Simulation summary

Compound; Space group; Case; Theory; Remark; Result
Heusler VRu₂Si; -; -; HSE06; not the ground state; "DOS near EF (about ±0.2 eV) 0.424 states/eV per atom; spin polarisation near the Fermi level 99.37 %; largest local spin magnetic moment μ_spin 1.141 Bohr magnetons"
TiMoGe; P4/nmm; -; mBEEF; -; DOS near EF (about ±0.2 eV) 0.696 states/eV per atom
Ba₂ZnCd₃Ge₄; C222; at the lattice parameters of Ba₂MgCd₃Ge₄; LDA; doubtful; DOS near EF (about ±0.2 eV) 0.320 states/eV per atom
MnAgZnIn; P4mm; under uniaxial strain of -2.25% in the [110] direction; LDA; -; "DOS near EF (about ±0.2 eV) 0.516 states/eV per atom; average vF 4.631 10⁵ m/s; spin polarisation near the Fermi level -42.93 %; largest local spin magnetic moment μ_spin 3.531 Bohr magnetons"
Ca₂CuO₃; Immm; -; WC; -; DOS near EF (about ±0.2 eV) 0.119 states/eV per atom
NiRhCu₈; P2/m; -; HSE06; -; DOS near EF (about ±0.2 eV) 0.317 states/eV per atom
Ti₂TaIr; P4₂/mmc; -; r2SCAN-L; -; DOS near EF (about ±0.2 eV) 1.051 states/eV per atom
MoPt; Pmma; +3.6% shear strain between [010] and [001]; PBEsol+SOC; -; "DOS near EF (about ±0.2 eV) 0.769 states/eV per atom; average vF 3.475 10⁵ m/s"